Calculated properties

## polar o-phase (Pca21) HfO$_{2}$ (001) film with 3 layers of metal ions and vacuum on both sides, polar axis c, 1×2 cell, with 1 × (O²⁻ added on the positive face and O²⁻ taken off on the negative face) per 52 Å² cell
one-shot HSE06 on r2SCAN+rVV10 orbitals and geometries results
remark: not checked against measurements; it may have no barrier to the lower form; only metastable
surface formation energy (mean of both faces): 1.95 J m⁻²
E − E(bulk monoclinic P21/c): 1132.7 meV per cation
ΔE per added surface charge pair vs. the bare slab (ΔE < 0 is favorable): -2.159 eV
ΔIP vs. bare film (bulk VBM reference, mean of both surfaces): 0.60 eV

## polar o-phase (Pca21) ZrO$_{2}$ (110) film with 8 layers of metal ions and vacuum on both sides, polar axis c, with 1 × (O added as a peroxide) on each face per 37 Å² cell
one-shot HSE06 on r2SCAN+rVV10 orbitals and geometries results
remark: not checked against measurements
surface formation energy (mean of both faces, relative to the crystal and free O2 at 0 K): 1.60 J m⁻²
energy above the monoclinic bulk (space group P21/c), with O$_{2}$ referenced to the free molecule at 0 K: 526.6 meV per cation
energy of the parent bulk crystal relative to the bulk monoclinic (P21/c) phase: 62.4 meV per cation
surface peroxide formation energy E$_{f}$ per extra O atom (bare slab reference, O$_{2}$ reservoir, negative if favorable): 0.161 eV
ΔIP vs. bare film (bulk VBM reference, mean of both surfaces): 0.53 eV